First-principles data

amorphous InGaZnO4 (cooled at 270 K/ps), In atom (bonded to 4 O and 1 H; to 5 O without the defect; 1.94 Å from the defect) at an O vacancy holding one H (charge +1; as H on metal; the missing O was bonded to 2 In and 1 Ga; nearest metals Ga at 1.5 Å, In at 2.2 Å, In at 2.7 Å, Ga at 3.5 Å and Ga at 3.6 Å); DFT-r2SCAN (remark: not checked against measurements; a learned potential made the glass; without the cell's charged background, about 0.2 eV higher per unit of positive charge; with the core hole its sign may differ); In 1s XPS binding energy shift (initial-state approximation) referenced to the mean of all In sites in the defect-free film: 0.19 eV; ΔE_B(In 1s, initial state) with respect to the same site in the defect-free cell: 0.45 eV